At the SevenNet-l3i5 (machine-learned potential) level, BaSrIrO₄ (Cmcm) (remark: doubtful: the cell and its end members may not have kept one structure) shows a formation energy referenced to the I4/mmm phases of Ba₂IrO₄ and Sr₂IrO₄ of 14.99 meV per atom.